DFT results

When ZnNi2Mn(110) surface (space group Fm-3m) (6.0 Å thick layer) is calculated with HSE06 hybrid DFT (remark: doubtful: it includes the strain energy of another functional's geometry), the E_surf is 1.8 J/m².

When InMo4GeC2(11-20) surface (space group P-6m2) (4.7 Å thick layer) is calculated with r2SCAN meta-GGA, the E_surf is 2.1 J/m².

We ran MACE-MPA-0 (machine-learned potential) on Ti4C2O(001) surface (space group C2/m) (9.2 Å thick layer) and found that its E_surf is 2.2 J/m².

When RhCrHf2(110) surface (space group P4/mmm) (9.0 Å thick layer) is calculated with DFT (PBEsol), the E_surf is 2.2 J/m².

We ran r²SCAN+SOC on MoVSi(10-10) surface (space group P-62m) (11.5 Å thick layer) (remark: doubtful: it includes the strain energy of another functional's geometry) and found that its E_surf is 2.6 J/m².

When Au2SrGe2(110) surface (space group P4/nmm) (6.7 Å thick layer) is calculated with HSE12s (remark: doubtful: it includes the strain energy of another functional's geometry), the E_surf is 0.8 J/m².

We ran DFT (PBEsol) on ScSeS(110) surface (space group C2/m) (14.5 Å thick layer) and found that its E_surf is 0.7 J/m².

When Sn3AuBa(100) surface (space group I4mm) (7.5 Å thick layer) is calculated with r²SCAN+SOC (remark: doubtful: it includes the strain energy of another functional's geometry), the E_surf is 0.5 J/m².